Simulation summary

- rhombohedral BInN$_{4}$Sc$_{2}$ [R-3m]: PET-OMAD-S (machine-learned potential) min. optical phonon freq. at Γ (imag. as negative) -508.0 cm-1
- SnSi3Ge4 [P-4m2], +1.6% uniaxial strain along [001]: r2SCAN meta-GGA min. optical phonon freq. at Γ (imag. as negative) 62.75 cm-1
- rhombohedral InAlO$_{3}$ (indium aluminum oxide) [R3m], under biaxial strain of -3% in the (11-20) plane, other dimensions fixed: DFT (PBEsol) min. optical phonon freq. at Γ (imag. as negative) 187.4 cm-1, ε$_{∞}$ (isotropic average) 3.873, n$_{∞}$ (orientational average) 1.968
- tetragonal NiRu intermetallic [P4/mmm]: DFT-LDA min. optical phonon freq. at Γ (imag. as negative) 189.3 cm-1
- orthorhombic Nb$_{2}$WMoO$_{8}$ (niobium tungsten molybdenum oxide) [Cmm2]: PET-OMat-S (machine-learned potential) (remark: doubtful: it relaxed to a cell whose proportions differ from the given one's by over 8%) min. optical phonon freq. at Γ (imag. as negative) 109.5 cm-1
- hexagonal ZrN (zirconium nitride) [P6$_{3}$/mmc], +1.5% (0001) biaxial strain: DFT-LDA min. optical phonon freq. at Γ (imag. as negative) 179.8 cm-1
- orthorhombic ZrIrCo$_{5}$Ge$_{6}$ (zirconium iridium cobalt germanide) [Cmm2]: PET-OMat-S (machine-learned potential) min. optical phonon freq. at Γ (imag. as negative) -117.9 cm-1
- rhombohedral In$_{3}$Ga$_{4}$N$_{7}$ (indium gallium nitride) [R3m]: PET-OMAD-S (machine-learned potential) min. optical phonon freq. at Γ (imag. as negative) 44.19 cm-1